First-principles data

Crystal, Symmetry, Functional, Remark, Result
"Fm-3m RbBr(110) on R-3m RbTmO2(10-14), fit 2", -, r2SCAN+rVV10 with HSE06 band edges, 4f levels left out, valence band offset E_v(film) − E_v(substrate) -1.53 eV; conduction band offset E_c(film) − E_c(substrate) -1.28 eV
"cadmium fluoride (111)/SrN₂O₆(111), lattice match 2", -, r2SCAN+rVV10 with HSE06 band edges, -, valence band offset E_v(film) − E_v(substrate) 0.135 eV; conduction band offset E_c(film) − E_c(substrate) -0.422 eV
potassium fluoride (100) on Cd₂GeAs₄(001), -, r2SCAN+rVV10, -, work of separation 0.176 J/m²; shortest distance across the interface 3.49 Å; interface dipole -0.309 eV
calcium(100) on calcium sulfide (100), -, r2SCAN+rVV10, this method failed a lab check: work of separation, work of separation 0.933 J/m²
Co2BeSi, Fm-3m, r2SCAN meta-GGA, -, net magnetic moment μ 0.00 Bohr magnetons per atom
ZrNb₃Re₄, No. 229, r2SCAN meta-GGA, -, E_f -0.33 eV/atom
cubic zirconia(111)/titanium dioxide (100) [P4₂/mnm], -, r2SCAN+rVV10 with HSE06 band edges, -, valence band offset E_v(film) − E_v(substrate) -0.348 eV; conduction band offset E_c(film) − E_c(substrate) 1.27 eV
sodium iodide (100)/NaInSe₂(10-14), -, r2SCAN+rVV10 with HSE06 band edges, -, valence band offset E_v(film) − E_v(substrate) -0.528 eV; conduction band offset E_c(film) − E_c(substrate) 2.16 eV
ZnIn2SnN4, Pmn21, r2SCAN meta-GGA, -, compression modulus 145 GPa
sodium iodide (100) on KHgF₃(100), -, r2SCAN+rVV10, -, work of separation 0.911 J/m²; shortest distance across the interface 2.24 Å; interface dipole 0.934 eV
hexagonal lanthanum(0001) on magnesium chloride (0001), -, r2SCAN+rVV10, -, shortest distance across the interface 3.42 Å; interface dipole 1.17 eV
I4/mmm Pt2Si(101) on F-43m ZnS(110), -, r2SCAN+rVV10, -, shortest distance across the interface 2.39 Å; interface dipole -0.251 eV
strontium selenide (100) on arsenic triselenide (010), -, r2SCAN+rVV10, -, work of separation 0.337 J/m²; shortest distance across the interface 3.19 Å; interface dipole -0.339 eV
ceria(111)/TlErS₂(0001), -, r2SCAN+rVV10 with HSE06 band edges, 4f levels left out, valence band offset E_v(film) − E_v(substrate) -2.77 eV; conduction band offset E_c(film) − E_c(substrate) -1.10 eV
zirconium silicon sulfide (001) on magnesium bromide (0001), -, r2SCAN+rVV10, this method failed a lab check: work of separation, work of separation 0.217 J/m²
monolayer HfSe2 on Ta(111), -, r2SCAN+rVV10 with HSE06 band edges, "this method failed a lab check: a barrier's change between two contacts, against spectra", Φ_Bn 0.259 eV; Φ_Bp 0.877 eV
"α-W(100) on molybdenum(100), lattice match 4", -, r2SCAN+rVV10, -, work of separation 8.63 J/m²; shortest distance across the interface 2.73 Å; work function of the film minus that of the substrate 0.336 eV
IrGe(001) on gallium phosphide (100), -, r2SCAN+rVV10, this method failed a lab check: work of separation, work of separation 2.48 J/m²
CsC₉, No. 191, r2SCAN meta-GGA, -, V/N 14.5 Å^3/atom
lead fluoride (111)/scandium chloride (0001), -, r2SCAN+rVV10 with HSE06 band edges, -, valence band offset E_v(film) − E_v(substrate) 1.49 eV; conduction band offset E_c(film) − E_c(substrate) 1.76 eV
SrTl(110) on strontium titanate (110), -, r2SCAN+rVV10, -, shortest distance across the interface 2.49 Å; interface dipole -0.809 eV
"platinum(100)/lead chloride (001) interface, lattice match 3", -, r2SCAN+rVV10 with HSE06 band edges, this method failed a lab check: a barrier's change between two metals on one substrate, Φ_Bn 1.59 eV; Φ_Bp 2.67 eV
gold(100) on tin sesquisulfide (001), -, r2SCAN+rVV10, this method failed a lab check: work of separation, work of separation 0.732 J/m²
"ruthenium dioxide (100) on indium monotelluride (110), lattice match 2", -, r2SCAN+rVV10, -, work of separation 1.48 J/m²; shortest distance across the interface 2.27 Å; work function of the film minus that of the substrate 1.38 eV
copper dialuminide (101) on ruthenium diantimonide (010), -, r2SCAN+rVV10, -, shortest distance across the interface 2.47 Å; interface dipole -0.110 eV
"sodium chloride (110)/tetragonal lead titanate (100), lattice match 2", -, r2SCAN+rVV10 with HSE06 band edges, -, valence band offset E_v(film) − E_v(substrate) -1.28 eV; conduction band offset E_c(film) − E_c(substrate) 2.55 eV
rhombohedral lanthanum aluminate (01-12) on NaInS₂(10-14), -, r2SCAN+rVV10, -, shortest distance across the interface 2.12 Å
Ba₃Nb₂O₈(0001)/lead sulfide (100), -, r2SCAN+rVV10 with HSE06 band edges, -, valence band offset E_v(film) − E_v(substrate) -3.09 eV; conduction band offset E_c(film) − E_c(substrate) 2.66 eV
copper(100) on AlGaN₂(010) [wurtzite (10-10)], -, r2SCAN+rVV10, -, shortest distance across the interface 1.97 Å; interface dipole -0.0284 eV
I4/mmm In(110) on P-3m1 SrMg2Bi2(10-11), -, r2SCAN+rVV10 with HSE06 band edges, this method failed a lab check: a barrier's change between two metals on one substrate, Φ_Bn 0.712 eV
neodymium antimonide (100)/potassium chloride (100) interface, -, r2SCAN+rVV10 with HSE06 band edges, this method failed a lab check: a barrier's change between two metals on one substrate; 4f levels left out, Φ_Bn 1.48 eV; Φ_Bp 5.11 eV
"junction between germanium and Ge₀.₉₀₆₂₅Sn₀.₀₉₃₇₅, (001) orientation, at the in-plane lattice constant of Ge", -, HSE06+SOC, -, conduction band offset E_c(second layer) − E_c(first layer) -0.0601 eV; valence band offset E_v(first layer) − E_v(second layer) -0.197 eV; computed E_g(first layer) 0.716 eV; computed E_g(second layer) 0.459 eV